[r2SCAN+rVV10] monoclinic C14H19NO (C2, monoclinic): principal component of the electric field gradient at the oxygen site = -13.0 ×10²¹ V/m², oxygen electric field gradient (EFG) asymmetry parameter = 0.57, absolute value of eQV_zz/h at the oxygen nucleus = 8.07 MHz, highest O NQR frequency = 2.29 MHz, principal component of the electric field gradient at the nitrogen site = -6.63 ×10²¹ V/m², nitrogen electric field gradient (EFG) asymmetry parameter = 0.37
[DFT-r2SCAN] monoclinic Br1 O3 Rb1 U1 (P21/m, monoclinic): principal component of the electric field gradient at the rubidium site = 3.30 ×10²¹ V/m², rubidium electric field gradient (EFG) asymmetry parameter = 0.34, absolute value of eQV_zz/h at the rubidium nucleus = 10.6 MHz, highest Rb NQR frequency = 5.43 MHz, principal component of the electric field gradient at the uranium site = 59.8 ×10²¹ V/m², uranium electric field gradient (EFG) asymmetry parameter = 0.84